Calculated properties

| crystal | space group | method | result |
|---|---|---|---|
| trigonal Y₂PdPt₃In₂ | P3m1 | DFT-r2SCAN | closest Pt–In contact distance 2.74 Å; closest Pd–In contact distance 2.75 Å; closest Y–Pt contact distance 2.97 Å |
| Cs2PtBr4 | P4/mmm | r2SCAN+rVV10 | closest Pt–Br contact distance 2.45 Å; closest Cs–Br contact distance 3.64 Å |
| monoclinic Ni₂Pd₄Zn | C2/m | DFT-r2SCAN | closest Ni–Pd contact distance 2.59 Å; closest Pd–Zn contact distance 2.61 Å |
| tetragonal Ti₂MnGa | P4/mmm | DFT-r2SCAN | closest Ti–Mn contact distance 2.58 Å; closest Ti–Ga contact distance 2.71 Å |
| trigonal Cs₃AgCr₂O₈ | P3̄m1 | DFT-r2SCAN | closest Cr–O contact distance 1.62 Å; closest Ag–O contact distance 2.51 Å; closest Cs–O contact distance 2.99 Å |
| Fe6OF11 | Amm2 | r2SCAN+U | closest Fe–O contact distance 1.92 Å; closest Fe–F contact distance 1.98 Å |
| orthorhombic AgBi₃O₄Cl₂ | Amm2 | DFT-r2SCAN | closest Bi–O contact distance 2.22 Å; closest Ag–O contact distance 2.49 Å; closest Ag–Cl contact distance 3.13 Å |
| Cs2PuI2Cl4 | C2/m | r2SCAN+rVV10 | closest Pu–Cl contact distance 2.59 Å; closest Pu–I contact distance 2.98 Å; closest Cs–Cl contact distance 3.70 Å |
| tondiite Cu₃Mg(OH)₆Cl₂ | - | DFT-r2SCAN | closest O–H contact distance 0.98 Å; closest Cu–O contact distance 1.98 Å; closest Mg–O contact distance 2.09 Å; closest H–Cl contact distance 2.10 Å |
| monoclinic Ag₂Au₃Zn₈ | C2/m | DFT-r2SCAN | dNN(Zn–Zn) 2.61 Å; closest Ag–Zn contact distance 2.63 Å; closest Au–Zn contact distance 2.64 Å |
| CuC10N2H8I2Cl2 | P-1 | r2SCAN+rVV10 | closest H–C contact distance 1.08 Å; closest N–C contact distance 1.34 Å; dNN(C–C) 1.38 Å; closest N–Cu contact distance 1.99 Å; closest C–I contact distance 2.09 Å; closest Cu–Cl contact distance 2.30 Å |
| rhombohedral Pr₃Pt₂ | R3̄ | DFT-r2SCAN | closest Pr–Pt contact distance 2.98 Å |
| orthorhombic Eu₂Ir₃Ga₉ | Cmcm | DFT-r2SCAN | closest Ir–Ga contact distance 2.59 Å; closest Eu–Ga contact distance 3.06 Å |
| tetragonal Ca₂MgAl | P4/mmm | DFT-r2SCAN | closest Ca–Al contact distance 3.31 Å; closest Ca–Mg contact distance 3.31 Å |
| monoclinic AuNpO₅ | C2/m | DFT-r2SCAN | closest Au–O contact distance 1.95 Å; closest Np–O contact distance 1.96 Å |
| orthorhombic CuMnO₂F₂ | Cmmm | r2SCAN+U+rVV10 | closest Cu–O contact distance 1.86 Å; closest Mn–O contact distance 1.86 Å; closest Mn–F contact distance 1.95 Å |
| hexagonal ZrTiAsP | P6̄m2 | DFT-r2SCAN | closest Ti–P contact distance 2.46 Å; closest Zr–P contact distance 2.59 Å; closest Ti–As contact distance 2.66 Å; closest Zr–As contact distance 2.76 Å |
| monoclinic K₃Pb₂US₆ | C2/m | r2SCAN+rVV10 | closest U–S contact distance 2.65 Å; closest Pb–S contact distance 2.96 Å; closest K–S contact distance 3.11 Å |
| Hf4ZnC2N | R-3m | DFT-r2SCAN | closest Hf–C contact distance 2.27 Å; closest Hf–N contact distance 2.32 Å; closest Hf–Zn contact distance 2.86 Å |
| rhombohedral Ca₃AgAl₈ | R3m | DFT-r2SCAN | dNN(Al–Al) 2.76 Å; closest Ag–Al contact distance 2.83 Å; closest Ca–Al contact distance 3.21 Å |
| monoclinic BaPt₃Ge₂ | C2/m | DFT-r2SCAN | closest Pt–Ge contact distance 2.48 Å; closest Ba–Ge contact distance 3.37 Å |
| monoclinic Rb₃AcPu₂S₆ | C2/m | r2SCAN+rVV10 | closest Pu–S contact distance 2.83 Å; closest Ac–S contact distance 2.98 Å; closest Rb–S contact distance 3.29 Å |
| trigonal KCaMoCl₆ | P3̄1c | r2SCAN+U+rVV10 | closest Mo–Cl contact distance 2.48 Å; closest Ca–Cl contact distance 2.73 Å; closest K–Cl contact distance 3.07 Å |
| tetragonal Nb₂MoRu₅B₂ | P4/mbm | DFT-r2SCAN | closest Ru–B contact distance 2.16 Å; closest Mo–Ru contact distance 2.62 Å; closest Nb–B contact distance 2.69 Å |
| tetragonal LaRh₄Sn₆ | I4̄2m | DFT-r2SCAN | closest Rh–Sn contact distance 2.58 Å; closest La–Rh contact distance 3.27 Å |
| monoclinic Ca₃Y₂Sb₃O₁₄ | C2/m | DFT-r2SCAN | closest Sb–O contact distance 1.95 Å; closest Ca–O contact distance 2.20 Å; closest Y–O contact distance 2.26 Å |
| tetragonal MgAg₂Au | P4/mmm | DFT-r2SCAN | dNN(Ag–Ag) 2.86 Å; closest Mg–Au contact distance 2.86 Å |
| orthorhombic TaNi₂Cu | Pmmn | DFT-r2SCAN | closest Ni–Cu contact distance 2.49 Å; closest Ta–Ni contact distance 2.54 Å |
| tetragonal TiVMoZn | P4mm | DFT-r2SCAN | closest V–Mo contact distance 2.61 Å; closest V–Zn contact distance 2.69 Å; closest Ti–Mo contact distance 2.70 Å |
| cubic AgMn₂Se₄ | Fd3̄m | DFT-r2SCAN | closest Mn–Se contact distance 2.56 Å; closest Ag–Se contact distance 2.57 Å |
| tetragonal FeIn₂Te₄ | I4̄2m | r2SCAN+rVV10 | closest Fe–Te contact distance 2.63 Å; closest In–Te contact distance 2.81 Å |
| tetragonal LaAg₂PuO₂Se₂ | P4mm | DFT-r2SCAN | closest Pu–O contact distance 2.34 Å; closest La–O contact distance 2.39 Å; closest Ag–Se contact distance 2.76 Å |